Calculated properties

With ωB97X-D3(BJ), we obtain for gaseous Y(vinyl)3⁺ (doublet, rearranged, cation of: trivinylyttrium) a Hirshfeld charge on Y of 0.92 e and an integrated spin density on the Y atom (Hirshfeld partitioning) of 0.28.